First-principles data

Formula	Space group	System	Theory	Remark	Result
Zr2CrN3	Immm	(010) surface, 9.0 Å film	optPBE-vdW	doubtful	spin polarisation near the Fermi level -44.24 %
TbPo (110) surface	Fm-3m, No. 225	9.0 Å thick film	HSE	-	spin polarisation near the Fermi level 40.45 %; largest spin moment on one atom 6.301 μB
CaIrO4	P21/c	Ru substituting for Ir, 1 in 4	GGA-PBEsol	doubtful: the cells may be in different spin or electronic states, so their differences needn't come from the stated change	spin polarisation near the Fermi level 4.43 %; net spin moment of the cell 1.886 μB; largest spin moment on one atom 0.321 μB
NbMoSeTe3	P3m1, No. 156	vanadium replacing Nb, 1/4 substitution	r2SCAN+rVV10	-	spin polarisation near the Fermi level -22.83 %
Co2PtNi (100) surface	I4/mmm, No. 139	3.6 Å thick film	WC	-	spin polarisation near the Fermi level -78.27 %; largest spin moment on one atom 2.014 μB
EuPt2	Fd-3m	Ir substituting for Pt, 1 in 16	HSEsol	-	spin polarisation near the Fermi level 18.47 %; net spin moment of the cell 56.87 μB; largest spin moment on one atom 7.003 μB
Ni5Sn	R32, No. 155	Zn replacing Ni (ZnNi) (next to 9 Ni and 3 Sn), 1/20 substitution	TM	-	spin polarisation near the Fermi level -18.09 %; net spin moment of the cell 2.838 μB; largest spin moment on one atom 0.258 μB
CoPtZn2	Fm-3m, No. 225	Cu replacing Zn (CuZn), 1/16 substitution	r²SCAN	doubtful	spin polarisation near the Fermi level -32.21 %; net spin moment of the cell 12.13 μB; largest spin moment on one atom 1.712 μB
ErCuSi	P63/mmc, No. 194	Lu replacing Er (LuEr), 1/8 substitution	HSEsol	-	spin polarisation near the Fermi level 17.39 %; net spin moment of the cell 21.33 μB; largest spin moment on one atom 3.033 μB
MnCo3Ga4 (110) surface	P4/mmm, No. 123	5.9 Å thick film	HSE	doubtful	spin polarisation near the Fermi level 0.96 %
L12 MnPt3	-	Ti replacing Mn (TiMn), 1/8 substitution	HSE12s	-	spin polarisation near the Fermi level 7.00 %; net spin moment of the cell 38.63 μB; largest spin moment on one atom 4.449 μB
Co3PdNi2 (110) surface	P4/mmm, No. 123	3.5 Å thick film	HSE	-	spin polarisation near the Fermi level 26.74 %
CeZn2Al2	I4/mmm, No. 139	-	GGA-PBEsol	-	spin polarisation near the Fermi level 77.49 %; largest spin moment on one atom 0.597 μB
TiNb2Mn3 (110) surface	P4/mmm, No. 123	8.5 Å thick film	GGA-PBEsol	-	spin polarisation near the Fermi level -27.18 %; largest spin moment on one atom 1.660 μB
L21 DyAu2In (110) surface	-	4.9 Å thick film	GGA-PBEsol	-	spin polarisation near the Fermi level -79.19 %; largest spin moment on one atom 4.538 μB
Mo3Cr	Pm-3n, No. 223	Mn replacing Cr (MnCr), 1/8 substitution	GGA-PBEsol	doubtful	spin polarisation near the Fermi level 1.79 %
Mn5Fe2Ni3 (110) surface	P4/mmm, No. 123	4.0 Å thick film	GGA-PBEsol	doubtful	spin polarisation near the Fermi level -16.68 %
MgFe4Sn6	I-42m	(100) surface, 9.8 Å film	GGA-PBEsol	doubtful	spin polarisation near the Fermi level -43.71 %
CoNi2InSb	P-6m2, No. 187	neutral Sb monovacancy (VSb), 30-site supercell	HSE	-	spin polarisation near the Fermi level -7.29 %; net spin moment of the cell 12.35 μB; largest spin moment on one atom 2.192 μB
RhPd3 (100) surface	I4/mmm, No. 139	5.8 Å thick film	DFT-LDA	-	spin polarisation near the Fermi level -0.04 %; largest spin moment on one atom 0.105 μB
orthorhombic SrCuO2	-	Mn replacing Cu (MnCu), 1/8 substitution	GGA-PBEsol	doubtful	spin polarisation near the Fermi level -5.07 %; net spin moment of the cell 3.752 μB
NpOS	P4/nmm, No. 129	P replacing S (PS), 1/8 substitution	HSE	doubtful	spin polarisation near the Fermi level 96.44 %
Mg15Co	P-6m2, No. 187	Zn replacing Mg (ZnMg) (site 5 of 5), 1/45 substitution	AM05	-	spin polarisation near the Fermi level -29.36 %; largest spin moment on one atom 1.141 μB
CeRuAsO (101) surface	P4/nmm, No. 129	10.8 Å thick film	GGA-PBEsol	-	spin polarisation near the Fermi level 72.63 %; largest spin moment on one atom 0.540 μB
ZrCoNiZn	F-43m	neutral Ni-on-Co antisite, 32-atom cell	r²SCAN	-	spin polarisation near the Fermi level 37.88 %
RuCo2Al3	P4/mmm	(110) surface, 4.1 Å film	r²SCAN	-	spin polarisation near the Fermi level -13.56 %
L10 AuCu	P4/mmm	Co substituting for Cu, 1 in 16	r²SCAN	doubtful	spin polarisation near the Fermi level -13.62 %
CrPt4Cu3	C2/m	Pd substituting for Cu (next to 4 Cr and 8 Pt), 1 in 12	r²SCAN	doubtful: the average over energy may be far from the value at the Fermi level itself, and can even change the other way	spin polarisation near the Fermi level 26.21 %
TaCo3	I4/mmm, No. 139	Pd replacing Co (PdCo) (site 3 of 3), 1/24 substitution	r²SCAN	-	spin polarisation near the Fermi level -64.56 %; largest spin moment on one atom 1.272 μB
Fe5Pt (11-20) surface	R-3m, No. 166	3.9 Å thick film	HSE	not the ground state; doubtful	spin polarisation near the Fermi level -5.57 %
CrRu5Si4	P4/mmm, No. 123	-	MS0	not the ground state; doubtful	spin polarisation near the Fermi level 40.88 %
VSb3Se8	R-3m	sheet, 1 layer	HSE06+D3(BJ)	doubtful	spin polarisation near the Fermi level -98.66 %